Within r²SCAN molecular dynamics, the O primary knock-on atom (PKA) in Hf1 O2 (monoclinic P2_1/c baddeleyite structure with a < b < c and β = 99°, CN = 3 (Hf), 192-atom cell, 0 K, knock-on direction [-0.48 0.21 1], 46° off aiming at a bonded neighbour, line of flight 1.1 Å from the O atom 2.5 Å in front) (remark: this method missed its lab check in oxides; the pseudopotentials are a few % off in the closest collision) is found to have an Ed (any lasting lattice damage) of 84.8 eV and a minimum recoil energy to create a vacancy–interstitial pair of either the recoiling atom or another atom of 84.8 eV.
The B primary knock-on atom (PKA) in B1 N1 in F-43m (primary knock-on atom with 4 bonds to N, initial velocity along [0.34 0.92 -1], 49° from head-on with a bonded neighbor, aimed 0.6 Å wide of the B atom 2.5 Å ahead, 184-atom system at 0 K) was studied in RPBE molecular dynamics (remark: not checked against measurements), where its Ed (any lasting lattice damage) equals 64.5 eV.
The Te primary knock-on atom (PKA) in Sb2 Te3 (tetradymite structure, site with 6 Sb neighbours, 140 atoms, T = 0 K, r2SCAN+rVV10 lattice, knock-on along [-0.35 1 -0.65 0.03] at 36° to the closest bond direction, path passing 0.9 Å from the Te atom 4.2 Å ahead) was studied in r²SCAN molecular dynamics (remark: not checked against measurements), where its Ed (any lasting lattice damage) equals 10.4 eV.
Within r²SCAN molecular dynamics, the W primary knock-on atom (PKA) in S2 W1 (2H phase, CN = 6 (S), 150-atom supercell, T = 0 K, r2SCAN+rVV10 lattice parameters, v₀ ∥ [-1 0.52 0.48 0.11], 36° from a bond axis, miss distance 0.9 Å to the W atom 3.0 Å ahead) (remark: not checked against measurements) is found to have an Ed (any lasting lattice damage) of 34.2 eV and a minimum recoil energy to create a vacancy–interstitial pair of either the recoiling atom or another atom of 34.2 eV.